DFT results

amorphous-phase InGaZnO4, interstitial H (charge 0; as H on metal; nearest metals Zn at 2.0 Å, Ga at 2.5 Å, Zn at 2.6 Å, Ga at 2.8 Å and Ga at 3.2 Å) by LAK on r2SCAN geometries (remark: not checked against measurements; a learned potential made the glass; the structure isn't a minimum in HSE06; this form is never the stable one in HSE06) → standard deviation of the complete electron paramagnetic resonance line shape from hyperfine coupling to indium, gallium and hydrogen nuclei 20.8 mT, standard deviation of the complete electron paramagnetic resonance line shape from hyperfine coupling to all indium, gallium and hydrogen nuclei but the single largest contributor 5.0 mT, spin participation ratio (as a fraction of a cell of about 170 atoms) 0.025